Within GGA-PBEsol, MgCo4Ga3 (R-3m) is found to have a bulk elastic modulus of 176 GPa.
Within DFT-LDA, a W atom occupying a vanadium lattice site (12-fold site) in V5Sb4 (I4/m) (1 out of 15) (remark: doubtful: it includes the strain energy of another functional's geometry) is found to have a substitutional energy of 0.12 eV.
A (110)-oriented film of WRu2Si (thickness t ≈ 8 Å (ordered-cell indices), Fe substitution at the outermost Ru sites) was studied in r²SCAN (remark: doubtful), where its vacuum work function equals 4.46 eV.
Within vdW-DF-cx, HfZrTaS6 (P312) is found to have a density of electronic states g(E) within roughly 0.2 eV on either side of the Fermi level of 0.404 states/eV per atom.
Mg3Ag2Ga9 (Immm) was studied in r²SCAN, where its ΔH_f equals -0.06 eV per atom.
The (001) surface of Pt5PdCu6 (P2/m) (19.5 Å film) was studied in GGA-PBEsol, where its specific surface energy equals 1.72 J/m2.
Zr substituting for Ti (5-fold site) in HfTi2GeO8 (Cm) (1 in 6) was studied in PET-OMat-S (machine-learned potential), where its substitutional energy equals -1.00 eV.
A Hg atom occupying an Al lattice site in L10 titanium monoaluminide (1 out of 16) was studied in r²SCAN, where its density of electronic states g(E) within roughly 0.4 eV on either side of the Fermi level equals 0.813 states/eV per atom.
The (100) surface of Ta8W (I4/mmm) (thickness t = 9.8 Å) was studied in GGA-PBEsol, where its density of electronic states g(E) within roughly 0.2 eV on either side of the Fermi level equals 0.909 states/eV per atom.
L12 Pt3Ag was studied in r²SCAN+rVV10, where its density of electronic states g(E) within roughly 0.4 eV on either side of the Fermi level equals 0.818 states/eV per atom.
Within r²SCAN+rVV10, FeCo2 (P4/mmm) is found to have a density of electronic states g(E) within roughly 0.4 eV on either side of the Fermi level of 0.647 states/eV per atom, a spin polarization near the Fermi level of -58.90 % and a largest on-site spin moment of 3.021 μB.
A Si atom occupying a C lattice site (site 2 of 2) in Ti8C3N4 (C2/m) (1 out of 6) was studied in HISS, where its density of electronic states g(E) within roughly 0.4 eV on either side of the Fermi level equals 0.241 states/eV per atom.
Within r²SCAN+SOC, Ga substituting for Zn in HfIr2Zn (Fm-3m) (1 in 8) (remark: doubtful) is found to have a density of electronic states g(E) within roughly 0.4 eV on either side of the Fermi level of 0.369 states/eV per atom.
A Cl atom occupying a P lattice site in SrScP (P4/nmm) (1 out of 8) was studied in r²SCAN, where its substitutional energy equals 0.69 eV.
Within HSE, the neutral Ni vacancy (site 3 of 3) in Ca2Ni3P4 (P-4m2) (supercell size: 36 atoms, reference: pure elements) (remark: doubtful: it includes the strain energy of another functional's geometry) is found to have a formation energy of 1.30 eV.
Within r²SCAN, Rb2NaRuF6 (Fm-3m) is found to have a magnetic moment of 0.10 μB per atom.
Within r²SCAN, Sr2ZnAsSb (Cmc21) is found to have an atomic volume of 30.2 Å³/atom.
Within r²SCAN+SOC, a Cl atom occupying a S lattice site (4-fold site) in Ir3S8 (R-3) (1 out of 24) is found to have a density of electronic states g(E) within roughly 0.4 eV on either side of the Fermi level of 0.144 states/eV per atom.
The (100) surface of YSc4AlN6 (C2/m) (thickness t = 14.2 Å) was studied in r²SCAN+D3(BJ), where its valence band maximum below the vacuum level equals 3.11 eV.
Mn8Ga3Ge (Amm2) was studied in optPBE-vdW (remark: doubtful: it includes the strain energy of another functional's geometry), where its alloy formation enthalpy from the I4/mmm parent compounds Mn2Ge and Mn2Ga equals 9.183 meV atom⁻¹.
The (001) surface of MgIrO4 (P21/c) (10.0 Å film) was studied in GGA-PBEsol, where its vacuum work function equals 5.75 eV.
A 2D slab of Y2CI2 (R-3m) (1L) was studied in rVV10, where its valence band maximum below the vacuum level equals 5.23 eV.
MnFeAl (P4/nmm) was studied in HSE, where its density of electronic states g(E) within roughly 0.2 eV on either side of the Fermi level equals 0.289 states/eV per atom, its spin polarization near the Fermi level equals -4.71 % and its largest on-site spin moment equals 3.410 μB.
Within r²SCAN, the neutral Cu vacancy (site 2 of 3) in Cu6NbWTe8 (P-4m2) (32-site supercell) is found to have a mean radial displacement of the defect's first coordination shell (positive outward) of -0.028 Å and a largest displacement of a host atom of 0.044 Å.